With DFT (PBEsol), we obtain for cubic PbCa3O4 (space group Pm-3m, #221) a theoretical minimum direct band gap of 0.945 eV.
With PET-OMat-S (machine-learned potential), we obtain for tetragonal FePt4Co4 (space group I4/mmm, #139) an average volume per atom of 13.2 Å^3/atom.
Calculations on orthorhombic ordered Zr0.5Ti0.5FeIrGa (space group I222, #23) with MS2 (remark: doubtful: it includes the strain energy of another functional's geometry) yield a ΔE relative to the P-4m2 ordered structure (100% unlike pairs) of 103.3 meV per atom.
Calculations on monoclinic ordered IrSnSe0.5S0.5 (space group Pc, #7) with r²SCAN+rVV10+SOC yield a harmonic mean of the directional hole effective masses of 0.279 m0.
With TM, we obtain for rhombohedral CuHfF6 (space group R-3, #148) a density of states within about 0.2 eV of the Fermi energy of 0.551 states/eV per atom, a spin polarization P close to the Fermi level of -100 % and a max. atomic spin moment m_s of 0.807 μB.
Calculations on orthorhombic FeTeMoO6 (space group P21212, #18) with r²SCANh (remark: not the ground state) yield a theoretical bandgap of 1.34 eV.
With vdW-DF-C09, we obtain for Ga4TeSe3 (space group Cm) (+2.4% uniaxial strain along [010]) (remark: doubtful: the differences between the cells may be largely numerical noise or rounding) an electron effective mass m* of 0.11 m0.
Calculations on rhombohedral YAl3O6 (space group R-3, #148) with DFT (PBEsol) yield a theoretical minimum direct band gap of 5.024 eV.
Calculations on trigonal NaCuCdS2 (space group P3m1, #156) (at 6 gigapascals) with hybrid DFT (HSE06) yield a theoretical bandgap of 1.53 eV.
With DFT (r2SCAN), we obtain for tetragonal Y12AlSn3 (space group P4/mmm, #123) ([110], [001] shear strain component = +3.38%) a mean nearest-neighbour distance of 3.361 Å, a d_min(Y–first shell) of 3.337 Å and a maximum distance from Y to its first-shell neighbors of 3.474 Å.
Calculations on SrIr2Si2 (space group I4/mmm) (-1.5% uniaxial strain along [100]) with PET-OMAD-S (machine-learned potential) yield an average volume per atom of 17.4 Å^3/atom.
With rMS-RPBEl, we obtain for rhombohedral GeSiC3 (space group R3m, #160) a density of states within about 0.2 eV of the Fermi energy of 0.122 states/eV per atom.